DFT results

Crystal & Symmetry & System & measured & Method & Remark & Result \\
\hline
lithium niobate-type magnesium metatitanate & - & - & MgTiO3 (R-3): band gap 3.7 eV (298 K) & HSE06 & - & calculated VBM–CBM gap 5.14 eV \\
Ti3Nb3Ir2 & Pmm2 & - & - & LDA & - & N(E) within ~0.2 eV of E$_{F}$ 0.886 states/eV per atom \\
monoclinic MgZnCd$_{2}$Te$_{4}$ & Cm & (010) in-plane biaxial strain of -3% & - & LDA & - & mean atomic volume 30.1 Å³/atom \\
VRu & P4/mmm & - & VRu (CsCl type, Pm-3m): band gap 0 eV (a metal, no gap) & HSE06 & - & calculated VBM–CBM gap 0.00 eV \\
monoclinic Hf$_{3}$Se$_{4}$Te$_{2}$ & C2/m & -4.5% (100) biaxial strain, out-of-plane dimension fixed & - & LDA & - & N(E) within ~0.2 eV of E$_{F}$ 0.213 states/eV per atom \\
hexagonal zirconium diselenide & P6$_{3}$mc & - & ZrSe2 (P-3m1): density 5.47 g/cm³ & r²SCAN+rVV10 & - & crystal density 5.302 g/cm^3; average distance from each atom to its closest neighbor 2.692 Å; unit-cell parameter a 3.790 Å; cell length c 12.55 Å; Zr-site bond length averaged over the 6 nearest neighbours 2.692 Å \\
tetragonal AuCuGa$_{2}$Se$_{4}$ & I-4 & - & - & r²SCAN+D3(BJ) & doubtful: the gap is so narrow that the bands may be inverted & reciprocal of the direction-averaged inverse hole effective mass 0.110 m₀ \\
monoclinic CuCdInS$_{3}$ & Cm & - & - & r²SCAN & without LO-TO splitting & highest optical phonon frequency at Γ 330 cm-1 \\
SnTiO3 & P21/m & +2.4% biaxial strain in the (010) plane & - & r²SCAN+rVV10 & - & lowest Γ-point phonon frequency excluding acoustic modes (imaginary reported as negative) 59.23 cm-1 \\
orthorhombic La$_{3}$SbTe$_{2}$ & Immm & - & - & HSE06 & - & mean atomic volume 34.1 Å³/atom \\
monoclinic Cd$_{2}$ZnHgTe$_{4}$ & Pm & - & - & PET-OMat-S (machine-learned potential) & - & heat of formation -0.38 eV per atom \\
trigonal Nb$_{2}$SSe$_{3}$ & P3m1 & - & - & HSE06+D3(BJ) & - & heat of formation -1.04 eV per atom \\
monoclinic ScBS$_{3}$ & C2/m & - & - & PET-OMAD-S (machine-learned potential) & - & mean atomic volume 15.9 Å³/atom \\
tetragonal ZrPtGe$_{2}$ & P4/nmm & - & - & MACE-MPA-0 (machine-learned potential) & - & elastic constant C$_{44}$ 81.90 GPa; Poisson's ratio from the Hill-averaged bulk and shear moduli 0.271; polycrystalline longitudinal sound velocity 4.824 km s⁻¹; polycrystalline shear wave velocity 2.704 km s⁻¹; elastic Debye temperature θ$_{D}$ 344.2 K \\
tetragonal AgScPbO$_{4}$ & I-4 & - & - & WC & doubtful: it relaxed to a cell whose proportions differ from the given one's by over 8% & mean atomic volume 18.2 Å³/atom \\
HfPt7 & Fm-3m & - & - & HSE06 & - & lowest Γ-point phonon frequency excluding acoustic modes (imaginary reported as negative) 76.73 cm-1 \\
rhombohedral ZrCoSi$_{2}$ & R-3m & - & - & AM05 & doubtful: it includes the strain energy of another functional's geometry & heat of formation -0.85 eV per atom \\
monoclinic Mo$_{2}$W$_{2}$Se$_{7}$S & Cm & - & - & rVV10 & - & mean atomic volume 21.0 Å³/atom \\
cubic tin monophosphide & - & - & - & SG4 & - & N(E) within ~0.2 eV of E$_{F}$ 0.309 states/eV per atom; average electron speed at the Fermi level 14.32 10⁵ m/s \\
monoclinic ScInGa$_{2}$N$_{4}$ & Cm & - & - & r²SCAN & - & crystal density 6.769 g/cm^3; average distance from each atom to its closest neighbor 2.123 Å; unit-cell parameter a 10.33 Å; unit-cell parameter b 3.129 Å; cell length c 5.472 Å; interaxial angle β in the conventional cell 99.78 degrees \\
hexagonal CaRhP & P6$_{3}$/mmc & - & - & r²SCAN & - & crystal density 4.943 g/cm^3; average distance from each atom to its closest neighbor 2.567 Å; unit-cell parameter a 3.948 Å; cell length c 8.661 Å; Rh-site bond length averaged over the 3 nearest neighbours 2.279 Å \\
rhombohedral CsRhSe$_{2}$ & R3m & - & - & PET-OMAD-S (machine-learned potential) & - & mean atomic volume 24.5 Å³/atom \\
NiO & R-3m & -2% uniaxial strain along [1-100] & - & PBEsol+SOC & - & magnetic moment per atom 0.00 μ_B/atom \\
Hf2V3Pt & R-3m & - & - & r²SCAN & - & unit-cell parameter a 5.080 Å; cell length c 13.09 Å; crystal density 12.00 g/cm^3; average distance from each atom to its closest neighbor 2.703 Å \\
tetragonal Cd$_{3}$Se$_{2}$Te & I-4m2 & - & - & vdW-DF-C09 & - & heat of formation -0.44 eV per atom \\
tetragonal AgCuSc$_{2}$Se$_{4}$ & I-42m & - & - & PBEsol & - & average high-frequency dielectric constant 8.391; long-wavelength index of refraction (isotropic average) 2.897 \\
beta-MoNi$_{4}$ & - & - & - & r²SCAN & - & N(E) within ~0.2 eV of E$_{F}$ 0.984 states/eV per atom \\
MoTi & Pm-3m & - & - & HSE06 & - & heat of formation 0.07 eV per atom \\
hexagonal La$_{2}$Ni$_{3}$Sn & P-6m2 & - & - & PBEsol & - & elastic constant C$_{33}$ 92.88 GPa; elastic constant C$_{44}$ 25.58 GPa; intraband plasma frequency ω$_{p}$ (isotropic average) 3.180 eV; free-carrier plasma energy in the ab plane 3.470 eV; c-axis unscreened plasma energy 2.501 eV; directionally averaged resistivity–mean free path product 17.49 10⁻¹⁶ Ω m² \\
Ga2Se2S & Cm & -3% biaxial strain in the (100) plane & - & r²SCAN+D3(BJ) & - & calculated minimum direct energy gap 1.657 eV \\
trigonal Zn$_{2}$Hg$_{4}$Se$_{5}$Te & P3m1 & (10-10) in-plane biaxial strain of +3% & - & r²SCAN & without LO-TO splitting & highest optical phonon frequency at Γ 206 cm-1 \\
cubic MnPd$_{2}$Pb & Fm-3m & (001) in-plane biaxial strain of -1.2% & - & LDA & - & N(E) within ~0.2 eV of E$_{F}$ 0.571 states/eV per atom; average electron speed at the Fermi level 5.351 10⁵ m/s; spin polarisation in the vicinity of the Fermi level -7.81 %; maximum site-projected spin moment 3.931 μ_B \\